Simulation summary

nickel monoaluminide (NiAl) (Pm-3m) | r2SCAN | ⟨q_Bader⟩ (Ni): -1.94 e | ⟨q_Bader⟩ (Al): 1.94 e
amorphous Ni55W45, without spin | r2SCAN (remark: a learned potential made the glass) | mean Bader charge q(Ni): -0.38 e | mean Bader charge q(W): 0.46 e
tetragonal (P42/nmc) phase of HfO2 doped with Ni on 9.38% of cation sites, with 4.69% of the O sites vacant for charge compensation, stress-free, one quasi-random Hf29Ni3O61 cell | r2SCAN+rVV10 (remark: the tetragonal cell is distorted, and is tetragonal only on average) | mean Bader net atomic charge on nickel: 1.32 e | mean Bader net atomic charge on hafnium: 2.72 e | mean Bader net atomic charge on oxygen: -1.36 e